We ran r²SCAN on the (101) surface of FeSn2 (space group I4/mcm) (ending in Sn over Fe) and found that its tensile surface stress averaged over directions is 1.4 N/m.

When K$_3$AuSn$_4$(010) surface (space group Pmmn) (terminated by K over Sn) is calculated with r²SCAN (remark: The ionisation energy lies outside the usual range, so it may be wrong), the tensile surface stress averaged over directions is 0.2 N/m.

When BaRu$_2$P$_2$(103) surface (space group I4/mmm) (terminated by Ru over BaP$_2$) is calculated with r²SCAN, the tensile surface stress averaged over directions is 1.0 N/m.

We ran r²SCAN on Ag$_6$SbF$_{12}$(0001) surface (space group R$\bar{3}$) (terminated by 3 F over 3 F and 3 Ag) and found that its tensile surface stress averaged over directions is 0.3 N/m.

When Mo$_2$Ga$_2$C(0001) surface (space group P6$_3$/mmc) (terminated by Ga over Mo) is calculated with r²SCAN, the tensile surface stress averaged over directions is 1.5 N/m.

When KLi$_3$PbO$_4$(010) surface (space group P$\bar{1}$) (terminated by K over O) is calculated with r²SCAN, the tensile surface stress averaged over directions is 0.8 N/m.

We ran r²SCAN on ZrNiGa$_2$(110) surface (space group I4mm) (terminated by half a layer of Ni$_2$Ga$_4$ over Zr) and found that its tensile surface stress averaged over directions is 2.4 N/m.

We ran r²SCAN on α-yttrium fluorosulfide(100) surface (terminated by YSF over YSF) and found that its tensile surface stress averaged over directions is 0.7 N/m.

We ran r²SCAN on Ba$_3$Al$_5$(0001) surface (space group P6$_3$/mmc) (terminated by half a layer of Ba over Al) and found that its tensile surface stress averaged over directions is 0.3 N/m.

We ran r²SCAN on the (110) surface of Sc3Se4 (space group Cmmm) (ending in half a plane of Sc over 2 Se) and found that its tensile surface stress averaged over directions is -0.6 N/m.

We ran r²SCAN on SrAg$_2$TiS$_4$(010) surface (space group I222) (terminated by 2 S over SrAg$_2$Ti) and found that its tensile surface stress averaged over directions is 1.0 N/m.

When LiLa$_4$CuO$_8$(010) surface (space group Cmmm) (terminated by O over O and 2 La) is calculated with r²SCAN, the tensile surface stress averaged over directions is 2.5 N/m.

We ran r²SCAN on the (001) surface of ScFeSi (space group Pnma) (ending in half a plane of Si over half a plane of Fe, half a plane of Fe, half a plane of Si and Sc) and found that its tensile surface stress averaged over directions is 0.4 N/m.

We ran r²SCAN on Fe$_2$Co$_2$Ge(0001) surface (space group R$\bar{3}$m) (terminated by half a layer of Ge over Co) and found that its tensile surface stress averaged over directions is 1.5 N/m.

When the (101) surface of BaPd2Sb2 (space group P4/nmm) (ending in PdSb over PdSb and 2 Ba) is calculated with r²SCAN, the tensile surface stress averaged over directions is 0.6 N/m.

We ran r²SCAN on Y$_3$HfN$_4$(201) surface (space group Cmmm) (terminated by N over Y$_3$HfN$_2$) and found that its tensile surface stress averaged over directions is 2.6 N/m.